{"compound": "Th₄(B₁₂O₂₀)(PO₄)₄", "space_group": "No. 2", "method": "DFT-r2SCAN", "remark": "without LO-TO splitting", "maximum zone-center phonon frequency (no LO-TO splitting) [cm⁻¹]": 1577}
{"compound": "WTe₂", "space_group": "No. 160", "method": "HSE06+D3", "optical dielectric constant": 15.22, "lowest zone-centre optical mode frequency [cm⁻¹]": 134, "wavenumber of the highest vibrational mode at the Brillouin zone center with TO–LO splitting [cm⁻¹]": 262}
{"compound": "In₂P₂O₇", "space_group": "No. 14", "method": "DFT-r2SCAN", "net magnetic moment μ [Bohr magnetons per atom]": 0.00}
{"compound": "NaCu2S2", "space_group": "P-3m1", "method": "r2SCAN+rVV10, from the optical spectrum", "conduction-electron plasma energy [eV]": 2.87}
{"compound": "Na5Pt6Ge6", "space_group": "Im-3m", "method": "a learned potential, quasi-harmonic to first order, on a structure that the potential relaxed and DFT didn't", "average linear thermal expansion coefficient at 300 K (machine-learning potential) [10⁻⁶/K]": 16.2, "mean α_L (ML potential, 300–1000 K) [10⁻⁶/K]": 16.7, "average Grüneisen parameter at 300 K from a machine-learning potential": 1.49, "thermal pressure coefficient at 300 K from a machine-learning potential [MPa/K]": 3.19, "a-axis CTE at 300 K (MLIP) [10⁻⁶/K]": 16.2, "MLIP-predicted axial thermal expansion coefficient α_b at 300 K [10⁻⁶/K]": 16.2}
{"compound": "Cs2KLuF6", "space_group": "Fm-3m", "method": "DFT-r2SCAN", "calculated density [g/cm³]": 4.80, "ΔE vs. competing phases [meV per atom]": -22, "cohesive energy per atom [eV per atom]": 4.77}
{"compound": "BaPbSn", "space_group": "P-3m1", "method": "r2SCAN+rVV10", "V/N [Å³/atom]": 36.2}
{"compound": "LiV₂Os", "space_group": "No. 216", "method": "DFT-r2SCAN", "V/N [Å³/atom]": 13.0}
{"compound": "PtInAl", "space_group": "No. 166", "method": "r2SCAN, for the best-conducting or the mean polarisation", "remark": "above a zero of ε1 at 2.76 eV that is too damped to count", "ħω_p of the lowest plasmon (most conductive polarisation or polarisation average) [eV]": 14.67}
{"compound": "Cs₃TlCl₄", "space_group": "No. 42", "method": "DFT-r2SCAN", "net magnetic moment μ [Bohr magnetons per atom]": 0.00}
{"compound": "ZnCN2", "space_group": "I-42d", "method": "DFT-r2SCAN", "calculated density [g/cm³]": 3.35, "ΔE vs. competing phases [meV per atom]": -131, "cohesive energy per atom [eV per atom]": 4.81}
{"compound": "ScBe₂H", "space_group": "No. 187", "method": "DFT-r2SCAN", "electrical resistivity of a square nanowire 8 nm wide at 300 K (r2SCAN) [micro-ohm cm]": 13.7}